LaZrPd₂Sb₂ (P3̄m1), (112̄0) surface plane, 9.1 Å slab by HSE12 -> average DOS within approximately ±0.2 eV of the Fermi level 0.393 states/eV per atom
In₄HgTe₃ (P2/c), (010) surface plane, 8.7 Å slab by HISS -> average DOS within approximately ±0.2 eV of the Fermi level 0.259 states/eV per atom
BaCo2Ga5 (Immm), (010) surface, 6.9 Å film by DFT-PBEsol (remark: doubtful) -> average DOS within approximately ±0.2 eV of the Fermi level 0.589 states/eV per atom
Sr₂In₃ (Fdd2), (100) surface plane, 8.5 Å slab by DFT-PBEsol -> average DOS within approximately ±0.2 eV of the Fermi level 0.853 states/eV per atom
Sc₄RuCo (I422), (100) surface plane, 6.3 Å slab by DFT-PBEsol -> average DOS within approximately ±0.2 eV of the Fermi level 0.979 states/eV per atom
Ta₂NbWC₄ (P4mm) by v2-sregTM -> average DOS within approximately ±0.2 eV of the Fermi level 0.353 states/eV per atom
Cs₂AuCdO (P2₁/m), (010) surface plane, 7.3 Å slab by r2SCAN+D3(BJ) -> average DOS within approximately ±0.2 eV of the Fermi level 0.352 states/eV per atom
Sc₃Ru₂Ni (P4/mmm), (110) surface plane, 4.5 Å slab by vdW-DF3-opt2 -> average DOS within approximately ±0.2 eV of the Fermi level 0.768 states/eV per atom
CaLa2Pt2 (P4/mbm) by DFT-r2SCAN -> average DOS within approximately ±0.2 eV of the Fermi level 0.777 states/eV per atom
CoPtNi₃Al₃ (P4mm), (110) surface plane, 10.0 Å slab by DFT-HSE06 -> average DOS within approximately ±0.2 eV of the Fermi level 0.334 states/eV per atom
V₃Ir (Fm3̄m), (110) surface plane, 10.5 Å slab by r2SCAN+rVV10 -> average DOS within approximately ±0.2 eV of the Fermi level 0.878 states/eV per atom
RuCoNiAl (I-4m2), (100) surface, 5.4 Å film by DFT-r2SCAN -> average DOS within approximately ±0.2 eV of the Fermi level 0.839 states/eV per atom, spin polarization near EF -30.74 %, maximum site-projected spin moment 1.870 Bohr magnetons
AuAg₄ (I4/mmm), (001) surface plane, 10.3 Å slab by MS-B86bl -> average DOS within approximately ±0.2 eV of the Fermi level 0.247 states/eV per atom
MnFeS₃ (P2₁/m), (110) surface plane, 11.2 Å slab by DFT-HSE06 -> average DOS within approximately ±0.2 eV of the Fermi level 0.092 states/eV per atom, spin polarization near EF 99.34 %, maximum site-projected spin moment 3.751 Bohr magnetons
CsRh₂As₂ (I4/mmm), (100) surface plane, 8.0 Å slab by DFT-PBEsol -> average DOS within approximately ±0.2 eV of the Fermi level 0.759 states/eV per atom
Pt₆Cu₅Al (Cmmm), (010) surface plane, 17.6 Å slab by DFT-HSE06 -> average DOS within approximately ±0.2 eV of the Fermi level 0.300 states/eV per atom
Zn₂Cr₃O₈ (C2/m), (100) surface plane, 14.2 Å slab by DFT-PBEsol -> average DOS within approximately ±0.2 eV of the Fermi level 0.479 states/eV per atom, spin polarization near EF 100 %, maximum site-projected spin moment 1.871 Bohr magnetons
Pd₈Sn (I4/mmm) by TM -> average DOS within approximately ±0.2 eV of the Fermi level 1.065 states/eV per atom
Sr4RhPt (C2/c), (001) surface, 8.3 Å film by WC -> average DOS within approximately ±0.2 eV of the Fermi level 0.529 states/eV per atom
HfCo₆Zn₅, thin film exposing the (010) face, ~12 Å thick ({110} of the parent cubic lattice), outermost Zn replaced by Hg by DFT-PBEsol -> average DOS within approximately ±0.2 eV of the Fermi level 0.987 states/eV per atom, spin polarization near EF -52.36 %, maximum site-projected spin moment 1.217 Bohr magnetons
Ir5Rh4 (I4/mmm), (001) surface, 7.6 Å film by DFT-HSE06 -> average DOS within approximately ±0.2 eV of the Fermi level 1.254 states/eV per atom
MgAg₂Cu, thin film exposing the (110) face, with a thickness of about 11 Å by DFT-HSE06 -> average DOS within approximately ±0.2 eV of the Fermi level 0.268 states/eV per atom
BaMn₂Bi₂ (I4/mmm), (100) surface plane, 4.5 Å slab by DFT-PBEsol (remark: not the ground state) -> average DOS within approximately ±0.2 eV of the Fermi level 0.812 states/eV per atom, spin polarization near EF -32.69 %, maximum site-projected spin moment 3.662 Bohr magnetons
Mg₆CuZn (I4/mmm) by DFT-PBEsol -> average DOS within approximately ±0.2 eV of the Fermi level 0.375 states/eV per atom, G_Hill 18.53 GPa, isotropic Young's modulus in the Voigt–Reuss–Hill (VRH) scheme 49.02 GPa, elastic constant C11 84.89 GPa, elastic constant C12 15.65 GPa, elastic constant C13 42.33 GPa